DFT results

r2SCAN meta-GGA run on tetragonal KPbBiF8 (I-4) finished: calculated bandgap = 2.77 eV
r2SCAN meta-GGA run on orthorhombic ZrPtSi (Pnma) finished: width of the photon-energy interval showing hyperbolic behaviour = 0.00 eV, C* = 4, perceptual lightness L* = 76, a* value = 3, color coordinate b* = 3, solar absorptance of a flat surface = 48 %
r2SCAN+rVV10 run on tetragonal MgGeSb2 (P-4m2) finished: density = 4.55 g/cm³, energy above the convex hull of competing phases = 153 meV per atom, E_coh = 2.91 eV per atom, DOS at the Fermi level = 0.12 per eV per atom
r2SCAN meta-GGA run on tetragonal PaPt2 (I4/mmm) finished: magnetization M = 0.00 Bohr magnetons per atom
isotropic Eliashberg theory in PBEsol run on SrAu4Tl (F-43m) finished: superconducting transition temperature from isotropic Eliashberg theory = 3.8 K
Boltzmann equation in PET-MAD, on a structure that the potential relaxed and DFT didn't run on monoclinic YTaO4 (P2/c), temperature: 300 finished: relative weight of the Wigner coherence term in κ_lat at 300 K (BTE with an ML interatomic potential) = 5 %, four-phonon scattering rate normalized to the total rate for heat-carrying phonons at 300 K (BTE with MLP force constants) = 3 %, thermal-conductivity-weighted median phonon mean free path at 300 K from the BTE with a machine-learning interatomic potential = 23.8 nm
PBEsol with the coupling to phonons run on orthorhombic Ba2PdZn (Amm2) finished: Sommerfeld coefficient = 8.63 mJ/(mol K²)
r2SCAN meta-GGA run on orthorhombic Mo2CoB4 (Immm) finished: density = 7.54 g/cm³, energy above the convex hull of competing phases = 204 meV per atom, E_coh = 6.04 eV per atom, DOS at the Fermi level = 0.30 per eV per atom